Computed values

orthorhombic MgScCrS₄ (Imma) by r²SCAN → distance between the nearest magnesium and sulfur atoms 2.41 Å, distance between the nearest chromium and sulfur atoms 2.44 Å, distance between the nearest scandium and sulfur atoms 2.55 Å
Y3Rh7As4 (C2/m) by r²SCAN → average Bader charge of Y 1.75 e, average Bader charge of Rh -0.52 e, average Bader charge of As -0.41 e